{"compound": "Ag3F5", "space_group": "C2/m, no. 12", "method": "r²SCAN", "plasma frequency [eV]": 0.81, "Fermi-surface rms average of v_F [×10⁵ m/s]": 1.22, "ρ·λ [×10⁻¹⁶ Ω m²]": 97.3, "lowest free-carrier plasma energy [eV]": 0.57, "maximum plasma frequency [eV]": 0.94, "product of bulk resistivity and mean free path (ρ_0λ) along the optimal axis [×10⁻¹⁶ Ω m²]": 72.8}
{"compound": "ZrMoCr", "space_group": "Imma, no. 74", "method": "r²SCAN", "plasma frequency [eV]": 2.46, "Fermi-surface rms average of v_F [×10⁵ m/s]": 2.72, "ρ·λ [×10⁻¹⁶ Ω m²]": 25.1, "lowest free-carrier plasma energy [eV]": 1.86, "maximum plasma frequency [eV]": 2.99, "product of bulk resistivity and mean free path (ρ_0λ) along the optimal axis [×10⁻¹⁶ Ω m²]": 20.1}
{"compound": "Sc3ZnC", "space_group": "Pm-3m", "method": "r²SCAN", "plasma frequency [eV]": 2.39, "Fermi-surface rms average of v_F [×10⁵ m/s]": 2.59, "ρ·λ [×10⁻¹⁶ Ω m²]": 24.1, "transport spin polarisation [%]": -85}
{"compound": "Mo4Ga20Te", "space_group": "I4/m, no. 87", "method": "r²SCAN", "plasma frequency [eV]": 3.14, "Fermi-surface rms average of v_F [×10⁵ m/s]": 4.74, "ρ·λ [×10⁻¹⁶ Ω m²]": 26.3, "lowest free-carrier plasma energy [eV]": 2.19, "maximum plasma frequency [eV]": 4.46, "product of bulk resistivity and mean free path (ρ_0λ) along the optimal axis [×10⁻¹⁶ Ω m²]": 15.2}
{"compound": "Pd4CuIn", "space_group": "C2/m", "method": "r²SCAN", "plasma frequency [eV]": 5.84, "Fermi-surface rms average of v_F [×10⁵ m/s]": 7.37, "ρ·λ [×10⁻¹⁶ Ω m²]": 11.0, "lowest free-carrier plasma energy [eV]": 5.36, "maximum plasma frequency [eV]": 6.08, "product of bulk resistivity and mean free path (ρ_0λ) along the optimal axis [×10⁻¹⁶ Ω m²]": 9.99}
{"compound": "Zr2CS (zirconium carbosulfide)", "space_group": "R3m, no. 160", "method": "r²SCAN", "plasma frequency [eV]": 1.36, "Fermi-surface rms average of v_F [×10⁵ m/s]": 3.70, "ρ·λ [×10⁻¹⁶ Ω m²]": 105, "lowest free-carrier plasma energy [eV]": 1.03, "maximum plasma frequency [eV]": 1.49, "product of bulk resistivity and mean free path (ρ_0λ) along the optimal axis [×10⁻¹⁶ Ω m²]": 88.4}
{"compound": "La2MgIn", "space_group": "Fm-3m, no. 225", "method": "r²SCAN", "plasma frequency [eV]": 2.27, "Fermi-surface rms average of v_F [×10⁵ m/s]": 2.68, "ρ·λ [×10⁻¹⁶ Ω m²]": 29.2}
{"compound": "TaRu2P", "space_group": "Pnma, no. 62", "method": "r²SCAN", "plasma frequency [eV]": 2.12, "Fermi-surface rms average of v_F [×10⁵ m/s]": 2.87, "ρ·λ [×10⁻¹⁶ Ω m²]": 32.3, "lowest free-carrier plasma energy [eV]": 1.95, "maximum plasma frequency [eV]": 2.34, "product of bulk resistivity and mean free path (ρ_0λ) along the optimal axis [×10⁻¹⁶ Ω m²]": 26.6}
{"compound": "Nb3Ru", "space_group": "Fm-3m, no. 225", "method": "r²SCAN", "plasma frequency [eV]": 5.93, "Fermi-surface rms average of v_F [×10⁵ m/s]": 6.43, "ρ·λ [×10⁻¹⁶ Ω m²]": 9.69}
{"compound": "MgZnAl2", "space_group": "I-4m2", "method": "r²SCAN", "plasma frequency [eV]": 9.65, "Fermi-surface rms average of v_F [×10⁵ m/s]": 13.3, "ρ·λ [×10⁻¹⁶ Ω m²]": 7.25, "lowest free-carrier plasma energy [eV]": 9.61, "maximum plasma frequency [eV]": 9.71, "product of bulk resistivity and mean free path (ρ_0λ) along the optimal axis [×10⁻¹⁶ Ω m²]": 7.17}
{"compound": "CaNiAl3", "space_group": "P21/m, no. 11", "method": "r²SCAN", "plasma frequency [eV]": 4.52, "Fermi-surface rms average of v_F [×10⁵ m/s]": 5.78, "ρ·λ [×10⁻¹⁶ Ω m²]": 15.3, "lowest free-carrier plasma energy [eV]": 3.31, "maximum plasma frequency [eV]": 5.92, "product of bulk resistivity and mean free path (ρ_0λ) along the optimal axis [×10⁻¹⁶ Ω m²]": 9.77}
{"compound": "Mg3RhCu", "space_group": "Cmcm, no. 63", "method": "r²SCAN", "plasma frequency [eV]": 5.75, "Fermi-surface rms average of v_F [×10⁵ m/s]": 7.58, "ρ·λ [×10⁻¹⁶ Ω m²]": 11.8, "lowest free-carrier plasma energy [eV]": 4.72, "maximum plasma frequency [eV]": 6.24, "product of bulk resistivity and mean free path (ρ_0λ) along the optimal axis [×10⁻¹⁶ Ω m²]": 9.70}
{"compound": "HfPt6Zn5", "space_group": "Cmmm, no. 65", "method": "r²SCAN", "plasma frequency [eV]": 5.16, "Fermi-surface rms average of v_F [×10⁵ m/s]": 8.70, "ρ·λ [×10⁻¹⁶ Ω m²]": 16.6, "lowest free-carrier plasma energy [eV]": 3.28, "maximum plasma frequency [eV]": 6.78, "product of bulk resistivity and mean free path (ρ_0λ) along the optimal axis [×10⁻¹⁶ Ω m²]": 9.80}
{"compound": "Sr2Pd3PtGe4", "space_group": "P-4m2, no. 115", "method": "r²SCAN", "plasma frequency [eV]": 4.95, "Fermi-surface rms average of v_F [×10⁵ m/s]": 6.49, "ρ·λ [×10⁻¹⁶ Ω m²]": 13.3, "lowest free-carrier plasma energy [eV]": 2.85, "maximum plasma frequency [eV]": 5.72, "product of bulk resistivity and mean free path (ρ_0λ) along the optimal axis [×10⁻¹⁶ Ω m²]": 9.74}
{"compound": "Sc3FePd2", "space_group": "P4/mmm, no. 123", "method": "r²SCAN", "plasma frequency [eV]": 5.35, "Fermi-surface rms average of v_F [×10⁵ m/s]": 5.07, "ρ·λ [×10⁻¹⁶ Ω m²]": 10.0, "lowest free-carrier plasma energy [eV]": 4.61, "maximum plasma frequency [eV]": 5.69, "product of bulk resistivity and mean free path (ρ_0λ) along the optimal axis [×10⁻¹⁶ Ω m²]": 8.39}
{"compound": "ScAgSn", "space_group": "P-62m, no. 189", "method": "r²SCAN", "plasma frequency [eV]": 1.58, "Fermi-surface rms average of v_F [×10⁵ m/s]": 3.34, "ρ·λ [×10⁻¹⁶ Ω m²]": 67.8, "lowest free-carrier plasma energy [eV]": 1.32, "maximum plasma frequency [eV]": 2.00, "product of bulk resistivity and mean free path (ρ_0λ) along the optimal axis [×10⁻¹⁶ Ω m²]": 44.6}
{"compound": "FeNiGe", "space_group": "P21/m", "method": "r²SCAN", "plasma frequency [eV]": 4.59, "Fermi-surface rms average of v_F [×10⁵ m/s]": 4.96, "ρ·λ [×10⁻¹⁶ Ω m²]": 13.4, "lowest free-carrier plasma energy [eV]": 3.71, "maximum plasma frequency [eV]": 5.57, "product of bulk resistivity and mean free path (ρ_0λ) along the optimal axis [×10⁻¹⁶ Ω m²]": 9.41}
{"compound": "Sc2MgAu4In", "space_group": "R-3m, no. 166", "method": "r²SCAN", "plasma frequency [eV]": 4.60, "Fermi-surface rms average of v_F [×10⁵ m/s]": 6.04, "ρ·λ [×10⁻¹⁶ Ω m²]": 15.3, "lowest free-carrier plasma energy [eV]": 4.48, "maximum plasma frequency [eV]": 4.67, "product of bulk resistivity and mean free path (ρ_0λ) along the optimal axis [×10⁻¹⁶ Ω m²]": 15.0}
{"compound": "LaRhGe3", "space_group": "I4mm, no. 107", "method": "r²SCAN", "plasma frequency [eV]": 3.97, "Fermi-surface rms average of v_F [×10⁵ m/s]": 6.17, "ρ·λ [×10⁻¹⁶ Ω m²]": 20.0, "lowest free-carrier plasma energy [eV]": 3.89, "maximum plasma frequency [eV]": 4.15, "product of bulk resistivity and mean free path (ρ_0λ) along the optimal axis [×10⁻¹⁶ Ω m²]": 17.4}
{"compound": "Ni2IrZn8", "space_group": "C2/m, no. 12", "method": "r²SCAN", "plasma frequency [eV]": 5.02, "Fermi-surface rms average of v_F [×10⁵ m/s]": 6.84, "ρ·λ [×10⁻¹⁶ Ω m²]": 13.9, "lowest free-carrier plasma energy [eV]": 4.54, "maximum plasma frequency [eV]": 5.33, "product of bulk resistivity and mean free path (ρ_0λ) along the optimal axis [×10⁻¹⁶ Ω m²]": 12.4}
{"compound": "CaMgAuAl", "space_group": "Cmc21, no. 36", "method": "r²SCAN", "plasma frequency [eV]": 4.52, "Fermi-surface rms average of v_F [×10⁵ m/s]": 6.47, "ρ·λ [×10⁻¹⁶ Ω m²]": 16.6, "lowest free-carrier plasma energy [eV]": 3.70, "maximum plasma frequency [eV]": 5.11, "product of bulk resistivity and mean free path (ρ_0λ) along the optimal axis [×10⁻¹⁶ Ω m²]": 13.5}
{"compound": "MnFe5Ni6", "space_group": "Cmmm, no. 65", "method": "r²SCAN", "plasma frequency [eV]": 6.21, "Fermi-surface rms average of v_F [×10⁵ m/s]": 5.06, "ρ·λ [×10⁻¹⁶ Ω m²]": 8.45, "lowest free-carrier plasma energy [eV]": 6.15, "maximum plasma frequency [eV]": 6.30, "product of bulk resistivity and mean free path (ρ_0λ) along the optimal axis [×10⁻¹⁶ Ω m²]": 8.11}
{"compound": "Sb4S3", "space_group": "R-3m", "method": "r2SCAN+rVV10", "plasma frequency [eV]": 1.18, "Fermi-surface rms average of v_F [×10⁵ m/s]": 3.92, "ρ·λ [×10⁻¹⁶ Ω m²]": 145, "lowest free-carrier plasma energy [eV]": 0.37, "maximum plasma frequency [eV]": 1.42, "product of bulk resistivity and mean free path (ρ_0λ) along the optimal axis [×10⁻¹⁶ Ω m²]": 101}
{"compound": "Y4RhGa3", "space_group": "Pmm2, no. 25", "method": "r²SCAN", "plasma frequency [eV]": 2.88, "Fermi-surface rms average of v_F [×10⁵ m/s]": 2.91, "ρ·λ [×10⁻¹⁶ Ω m²]": 18.8, "lowest free-carrier plasma energy [eV]": 1.44, "maximum plasma frequency [eV]": 3.44, "product of bulk resistivity and mean free path (ρ_0λ) along the optimal axis [×10⁻¹⁶ Ω m²]": 13.5}